Computed values

Formula & Symmetry & System & Theory & Remark & Surface energy [J/m^2] & measured \\
\hline
MoPt2-type VNi2(001) surface & - & 3.8 Å slab & r2SCAN & doubtful: it includes the strain energy of another functional's geometry & 3.00 & - \\
orthorhombic perovskite BaZrS3(001) surface & - & 10.6 Å slab & MACE-MPA-0 (machine-learned potential) & - & 0.47 & - \\
Mn3Ir & P63/mmc & (0001) surface, 6.1 Å film & r2SCAN & doubtful: it includes the strain energy of another functional's geometry & 3.03 & - \\
hcp Cu(0001) surface & - & 4.1 Å slab & MACE-MPA-0 (machine-learned potential) & - & 1.23 & Cu (Fm-3m): mean surface energy = 1.65 J/m² (solid-vapour) \\
Pb3 S2 Se1(110) surface & I4/mmm & 6.0 Å slab & LDA & doubtful: it includes the strain energy of another functional's geometry & 0.24 & - \\
β-Ga2O3 & C2/m & (100) surface, 6.1 Å film & PBE & - & 0.42 & - \\
L10 NiFe & P4/mmm & (110) surface, 10.5 Å film & PBE & doubtful: it includes the strain energy of another functional's geometry & 2.59 & - \\
NiAs-type NiTe & P63/mmc & (10-10) surface, 13.8 Å film & LDA & doubtful: it includes the strain energy of another functional's geometry & 0.74 & - \\